First-principles data

Formula & System & Theory & Remark & Core-level C 1s binding-energy shift (relative to C bonded to 2 H, N and C in gaseous Hf(NEt2)4, a mean over 8 such atoms) [eV] \\
\hline
am-SiO2 with a surface OH concentration of 4.1 per nm² & C atom (in C16H41HfN4; bonded to 2 H, N and C; C-N 1.45 Å, C-C 1.52 Å; one of 5 alike) of reacted Hf(NEt2)4 (turned into C16H41HfN4 (with H from the slab, on O)), θ = 0.34 nm⁻² & PBEsol ΔSCF on r2SCAN+rVV10 geometries & not checked against measurements; one small patch, and a learned potential made the glass; the surface is metastable, as it has a lower form; other products may be lower & -0.06 \\